DFT results

P63/mcm Ti5Si3 (10-10) on an I23 Bi12SiO20 (110) substrate
functional: r²SCAN+rVV10
closest atomic contact across the interface: 1.90 Å
interfacial dipole shift: -0.92 eV

1L-MoSe2/ZrSiTe interface
functional: r²SCAN+rVV10 with HSE06 band edges
remark: this method failed a lab check: a barrier's change between two contacts, against spectra
Schottky barrier height for electrons: 1.135 eV
Schottky barrier height for holes: 0.67 eV

P6/mmm YGa2 (11-20)/Cmm2 V2MoO8 (010) contact
functional: r²SCAN+rVV10 with HSE06 band edges
remark: this method failed a lab check: a barrier's change between two metals on one substrate
Schottky barrier height for electrons: -0.02 eV
Schottky barrier height for holes: 1.97 eV

Pmn21 TaIrTe4(001) on Ccce AuSn4(001)
functional: r²SCAN+rVV10
work of separation: 0.46 J/m²
closest atomic contact across the interface: 3.08 Å
contact potential across the interface: 0.28 eV

BAs (001)–Re interface
functional: r²SCAN
specific interfacial energy: 1.38 J/m²

c-BN (001)–LaPd5 interface
functional: r²SCAN
specific interfacial energy: 3.51 J/m²

a-Si0.8Al0.2O1.63N0.18 on a 4H-SiC substrate
functional: r²SCAN
remark: a learned potential made the glass
mass density of the insulator: 2.386 g/cc
optical dielectric constant of the insulator: 2.345

GaAs0.8125P0.1875/In0.125Al0.875As on GaAs(001)
functional: HSE06 with spin–orbit coupling
conduction band lineup (second layer measured from the first layer): 0.046 eV
valence band lineup (first layer measured from the second layer): 0.363 eV
computed energy gap of the first layer: 1.459 eV
computed energy gap of the second layer: 1.869 eV

P6422 TaSi2 (10-10) on a F-43m YNiSb (100) substrate
functional: r²SCAN+rVV10
remark: this method failed a lab check: work of separation
work of separation: 2.72 J/m²

Pnnm FeSe2 (001) on a R-3m RbNdS2 (10-14) substrate
functional: r²SCAN+rVV10
work of separation: 0.52 J/m²
closest atomic contact across the interface: 2.34 Å
interfacial dipole shift: 1.12 eV

junction between PbZr0.75Hf0.25O3 and BiScO3, (001) orientation, at the in-plane lattice constant of PbZr0.75Hf0.25O3
functional: a dielectric-dependent hybrid with spin–orbit coupling
remark: this method failed a lab check: barrier for electrons
conduction band lineup (second layer measured from the first layer): -0.253 eV

P31c Si3N4 (10-10) deposited on Pnna BiTaO4 (010)
functional: r²SCAN+rVV10 with HSE06 band edges
valence band lineup (film measured from the substrate): 0.73 eV
conduction band lineup (film measured from the substrate): 2.66 eV

F-43m ZnSe(110) on Pnma LaInO3(100)
functional: r²SCAN+rVV10 with HSE06 band edges
valence band lineup (film measured from the substrate): 1.99 eV
conduction band lineup (film measured from the substrate): -0.02 eV

P-4m2 Si3Ge (210) [diamond structure (310)] deposited on P42/mnm TiO2 (100)
functional: r²SCAN+rVV10 with HSE06 band edges
valence band lineup (film measured from the substrate): 2.70 eV
conduction band lineup (film measured from the substrate): 0.15 eV

Pnma NiGe (101)/I4/mcm AgAuF4 (112) contact
functional: r²SCAN+rVV10 with HSE06 band edges
remark: this method failed a lab check: a barrier's change between two metals on one substrate
Schottky barrier height for electrons: 0.69 eV
Schottky barrier height for holes: 1.61 eV

P63mc AlN(11-20) on Pnma Sr2Sn(100)
functional: r²SCAN+rVV10 with HSE06 band edges
valence band lineup (film measured from the substrate): -3.33 eV
conduction band lineup (film measured from the substrate): 1.78 eV